S3 Se1 Zn4 (#215), Mo_i defect, alloy with an ordered atomic arrangement | r2SCAN | Bader charge of the Mo atom (defect charge +3): 1.28 e | Bader charge of the Mo atom (defect charge +2): 0.99 e | Bader charge of the Mo atom (defect charge +1): 0.72 e | Bader charge of the Mo atom (defect charge 0): 0.49 e | Bader charge of the Mo atom (defect charge -1): 0.61 e